Calculated properties

Mn3Zn2LiO8 in No. 12 was studied in r2SCAN+U, where its electric field gradient V_zz at Li equals 0.072 ×10²¹ V/m², its Li quadrupolar asymmetry parameter η_Q equals 0.72, its abs(C_Q) for Li equals 0.070 MHz, its highest Li NQR frequency equals 0.038 MHz, its electric field gradient V_zz at Zn equals 1.50 ×10²¹ V/m² and its Zn quadrupolar asymmetry parameter η_Q equals 0.80. Within HSE, Mn4B2S6O25 in No. 147 is found to have a largest sphere-integrated Mn moment magnitude of 4.26 μB. LaRhAl in Pnma was studied in r²SCAN, where its DOS(E_F) equals 0.54 per eV per atom. Within r²SCAN, ZnNi2CoN in No. 123 is found to have a calculated E_g of 0.00 eV. C13H12ClN3O3S in No. 2 was studied in r2SCAN+rVV10, where its mean atomic volume equals 10.0 A^3/atom. Within r²SCAN, CoMnTa4 in No. 97 is found to have a density of states at the Fermi level with spin-orbit coupling of 0.87 per eV per atom and an atomisation energy per atom including spin-orbit effects of 6.39 eV atom⁻¹. Rh2MgY2 in No. 15 was studied in r²SCAN, where its mean ε2 over 800–2500 nm (interband only, no Drude term) equals 33. TiTa4W3 in Pmmm was studied in r²SCAN, where its shear modulus μ equals 81.5 GPa, its modulus of elasticity in tension equals 218 GPa, its Poisson's ratio equals 0.34, its crystallographic density D_x equals 16.2 g/cc, its modulus of hydrostatic compression equals 228 GPa and its universal anisotropy factor A_U equals 0.06. Within r2SCAN+rVV10, CuAu-I ordered In0.5Ga0.5As in No. 115 is found to have an electric field gradient V_zz at In of -2.79 ×10²¹ V/m², an In quadrupolar asymmetry parameter η_Q of 0.00, an abs(C_Q) for In of 52.1 MHz, a highest In NQR frequency of 8.69 MHz, an electric field gradient V_zz at Ga of 1.33 ×10²¹ V/m² and a Ga quadrupolar asymmetry parameter η_Q of 0.00. YGdCF2 in No. 156 was studied in r²SCAN, where its electric field gradient V_zz at Gd equals 6.01 ×10²¹ V/m², its Gd quadrupolar asymmetry parameter η_Q equals 0.01, its abs(C_Q) for Gd equals 184 MHz, its highest Gd NQR frequency equals 92.2 MHz, its electric field gradient V_zz at Y equals 1.85 ×10²¹ V/m² and its Y quadrupolar asymmetry parameter η_Q equals 0.01. CuPd6Ni5 in No. 71 was studied in r²SCAN, where its number of electrons in occupied 3d states per Ni atom equals 8.7, its Ni 3d-band center vs. E_F (occupied states) equals -1.94 eV, its number of electrons in occupied 4d states per Pd atom equals 9.3, its Pd 4d-band center vs. E_F (occupied states) equals -3.20 eV, its number of electrons in occupied 3d states per Cu atom equals 9.8 and its Cu 3d-band center vs. E_F (occupied states) equals -2.36 eV. Within r2SCAN+U, Mn2Mg3Si4O14 in No. 15 is found to have a density of states effective mass for electrons of 5.0 m₀, an electron effective density of states (Nc) at 300 K of 2.8e+20 cm⁻³, a spacing of the two lowest conduction bands in the spin channel of the CBM of 0.02 eV, an energy of the opposite-spin conduction band minimum above the CBM of 1.18 eV, a valence-band hole effective mass of 25 m₀ and a density-of-states mass m_d* for holes of 8.2 m₀.